Simulation summary

Formula & Space group & Case & Functional & Remark & Energy difference ΔE with respect to the Cm arrangement having 61% dissimilar-atom pairs [meV per atom] \\
\hline
Al2AsSb & Cm & - & PET-OMAD-S (machine-learned potential) & - & 12.52 \\
ordered Sn0.25Si0.25Ge0.5 & No. 8 & - & GFN1-xTB (tight binding) & - & 21.57 \\
InGaAs2 & Cm & - & HSE & doubtful: it includes the strain energy of another functional's geometry & 13.60 \\
ordered Cd0.5Zn0.5O & No. 8 & Cm chemical order, 44% hetero-pairs & LAK & doubtful: it includes the strain energy of another functional's geometry & 26.16 \\